{"compound": "ordered Ta1.5Nb0.5W", "space_group": "No. 123", "method": "rSCAN", "density of states within about 0.2 eV of the Fermi energy [states/eV per atom]": 0.940}
{"compound": "Co2 Ir1 La1", "space_group": "No. 12", "method": "SevenNet-0 (machine-learned potential)", "ΔH_f [eV atom⁻¹]": -0.2}
{"compound": "Ir1 Rh2 Sb1", "space_group": "No. 139", "method": "DFT (PBEsol)", "elastic tensor component C13 [GPa]": 201.8, "elastic tensor component C33 [GPa]": 356.0, "elastic tensor component C44 [GPa]": 88.89, "VRH Poisson's ratio": 0.389}
{"compound": "F6 Fe1 Rb1", "space_group": "No. 166", "system": "lattice fixed to that of RbRuF6", "method": "SCAN", "maximum atom-resolved spin moment [μB]": 2.398}
{"compound": "La1 Pt2 Ti1 Zn1", "space_group": "No. 119", "system": "(100) in-plane biaxial strain of +1.5%", "method": "DFT (r2SCAN)", "lowest optical-branch frequency at the BZ center (negative for an imaginary mode) [cm-1]": 74.18}
{"compound": "B2 RhIn", "system": "(110) in-plane biaxial strain of +1.6%", "method": "hybrid DFT (HSE06)", "density of states within about 0.2 eV of the Fermi energy [states/eV per atom]": 0.375, "average band velocity magnitude at E_F [10⁵ m/s]": 5.652, "strain energy per atom [meV/atom]": 5.636, "average in-plane stress (σ_xx + σ_yy)/2 (tensile > 0) [GPa]": 3.173}
{"compound": "GaB2N2P", "space_group": "I-4m2", "method": "MS2", "average volume per atom [Å³ per atom]": 10}
{"compound": "Al2 Li2 S1 Se3", "space_group": "No. 5", "method": "DFT (PBEsol)", "remark": "without LO-TO splitting", "top zone-centre optical mode [cm-1]": 411}
{"compound": "CuAlSeS", "space_group": "Cc", "method": "r2SCAN+SOC", "average volume per atom [Å³ per atom]": 20}
{"compound": "Be1 Mg4 Se5", "space_group": "No. 82", "method": "DFT (PBEsol)", "ΔH_f [eV atom⁻¹]": -1.1}
{"compound": "Al2 Ta1 W1", "space_group": "No. 6", "method": "WC", "density of states within about 0.2 eV of the Fermi energy [states/eV per atom]": 0.395, "average band velocity magnitude at E_F [10⁵ m/s]": 5.304}
{"compound": "Ag2 Zn1 Zr1", "space_group": "No. 119", "method": "DFT (r2SCAN)", "resistivity–mean free path product in the basal plane [10⁻¹⁶ Ω m²]": 17.21, "ρ × λ parallel to the c axis [10⁻¹⁶ Ω m²]": 17.47}
{"compound": "Al1 In2 N3", "space_group": "No. 164", "system": "under biaxial strain of -2.4% in the (0001) plane, other dimensions fixed", "method": "hybrid DFT (HSE06)", "calculated lowest direct band-gap energy E_dir [eV]": 2.604}
{"compound": "Ga3 In1 S2 Te2", "space_group": "No. 156", "system": "+3.38% [1-100]/[11-20] shear strain", "method": "rVV10", "strain energy per atom [meV/atom]": 2.081, "τ [GPa]": 0.730}
{"compound": "Al4 As1 B2 P5", "space_group": "No. 156", "system": "(0001) in-plane biaxial strain of -0.75%", "method": "DFT (PBEsol)", "average volume per atom [Å³ per atom]": 18}
{"compound": "Al1 H6 K2 Li1", "space_group": "No. 225", "system": "(001) in-plane biaxial strain of +0.8%", "method": "DFT (PBEsol)", "average volume per atom [Å³ per atom]": 12}
{"compound": "L12 Fe3Pt", "space_group": "Pm-3m", "system": "+1.2% biaxial strain in the (110) plane", "method": "MACE-MPA-0 (machine-learned potential)", "lowest optical-branch frequency at the BZ center (negative for an imaginary mode) [cm-1]": 122.6}
{"compound": "ordered Mg0.75Zn0.25O", "space_group": "No. 221", "system": "uniaxially strained by -1.5% along [111]", "method": "MACE-MPA-0 (machine-learned potential)", "average volume per atom [Å³ per atom]": 10}
{"compound": "Hf4 Sc1 Ti1", "space_group": "No. 38", "system": "(100) in-plane biaxial strain of -1.2%", "method": "PET-OMat-S (machine-learned potential)", "strain energy per atom [meV/atom]": 4.173, "average in-plane stress (σ_xx + σ_yy)/2 (tensile > 0) [GPa]": -2.610}
{"compound": "Al1 Cs1 I6 Sr1", "space_group": "No. 149", "method": "DFT (r2SCAN)", "mass density [g/cm³]": 3.643, "average nearest-neighbor distance ⟨d_NN⟩ [angstrom]": 2.965, "lattice parameter along the a axis [angstrom]": 7.960, "c-axis length [angstrom]": 8.381, "average Al-site bond length (6 nearest neighbors) [angstrom]": 2.791}
{"compound": "Pb6SeTe5", "space_group": "C2/m", "method": "AM05", "calculated lowest direct band-gap energy E_dir [eV]": 0.601}
{"compound": "Cd5 In2 S8", "space_group": "No. 119", "method": "DFT (r2SCAN)", "average volume per atom [Å³ per atom]": 26}
{"compound": "Pb1 Si1 Sn8", "space_group": "No. 82", "method": "PET-OMAD-S (machine-learned potential)", "elastic tensor component C44 [GPa]": 22.72, "VRH Poisson's ratio": 0.312, "aggregate compressional wave velocity V_P [km/s]": 3.326, "polycrystalline transverse sound velocity [km/s]": 1.738, "Debye temperature from elastic wave velocities [K]": 179.4}
{"compound": "YGaAl3N5", "space_group": "Imm2", "system": "+1.5% biaxial strain in the (100) plane", "method": "PBE0", "calculated energy gap [eV]": 3.8}